DFT results

r2SCAN run on LaRu2/Ge(001) finished: specific interfacial energy = -1.39 J/m2
r2SCAN run on WB on Si(110) finished: specific interfacial energy = 1.51 J/m2
r2SCAN run on TaNi3 on InGaP2(001) finished: specific interfacial energy = 0.64 J/m2
r2SCAN run on ZrSi2/SiGe(001) finished: specific interfacial energy = 0.85 J/m2
r2SCAN run on TaSi2/Si(111), with interfacial Ti finished: specific interfacial energy = 1.27 J/m2
r2SCAN run on Sc3Si5/Si(111), with interfacial In finished: specific interfacial energy = 0.74 J/m2
r2SCAN run on NiSb/CdSe(000-1) finished: specific interfacial energy = 0.72 J/m2
r2SCAN run on Hf2Ni/AlGaSb2(110) finished: specific interfacial energy = 0.11 J/m2
r2SCAN run on NiGe/H-terminated diamond(001) finished: specific interfacial energy = 1.67 J/m2
r2SCAN run on MoPt2Si3/BeTe(001) finished: specific interfacial energy = 1.23 J/m2
r2SCAN run on In/AlP(001) finished: specific interfacial energy = 0.45 J/m2
r2SCAN run on Y3Si5/ZnTe(110) finished: specific interfacial energy = -0.44 J/m2